Computed values

Compound	System	Theory	Remark	Attacked sulfur to leaving sulfur distance [Å]	Interatomic distance from the attacked S center to the F of the reacting molecule [Å]	Internuclear distance r from the transferred H to the F of the attacking molecule [Å]	d(S_leaving–H_transferred) [Å]
GeS<sub>2</sub> glass	reaction S-S + HF → S-F + H-S of one molecule with one S-S bond, at one 2.02 Å bond picked for a low product and as typical, with the attacked S bonded to 1 S and 1 Ge, and the leaving S to 1 S and 1 Ge at an angle of 105° to the bond, with the molecule beside it, before it reacts	r2SCAN+rVV10	a learned potential made the glass	2.02	3.48	0.95	5.19